Computed values

cubic GaCr3 (Pm-3n) | r²SCAN + SOC | magnetic anisotropy energy density 0.31 MJ/m³ | magnetocrystalline energy 0.037 meV per magnetic atom
monoclinic NiMgCsCl6 (C2) | r²SCAN+U+rVV10 shifted to the HSE06 gap | direct optical absorption coefficient α at λ = 589 nm 11 per μm
tetragonal Ga2InAg3Se6 (I-4) | HSE06 + SOC | intrinsic carrier concentration at 600 K 1.1e+14 cm^-3
monoclinic In2BaO4 (P2_1/c), substitutional Cl impurity at the O site, Wyckoff site 4e at 0.09, 0.69, 0.45, growth conditions giving the lowest defect formation energy | r²SCAN with HSE06 band edges (remark: further charges may be stable) | defect formation energy ΔHD,q (q = +1, EF = EV) -0.68 eV